DFT results

1. non-crystalline HfO2 with 6.7 surface OH groups per square nanometer, reaction LaCp3 → La(C5H5)2* + C5H5* (LaCp3 = tris(cyclopentadienyl)lanthanum), 1.19 nm² cell, gas at 10 Pa: transition-state theory on HSE06-D3(BJ)//r2SCAN+rVV10 (remark: r2SCAN+rVV10 missed its lab check on sticking probabilities; one patch of a glass that a learned potential made; with estimated vibrations) log10(k/s⁻¹) from the adsorbed state at 250 °C 6.3